Simulation summary

* ordered In0.5Ga0.5S0.25Te0.5Se0.25 (Pm, monoclinic): HISS (remark: doubtful: it includes the strain energy of another functional's geometry) energy of mixing from In2Ga2SSe3 and In2Ga2STe3 in the Pm structure -3.482 meV/atom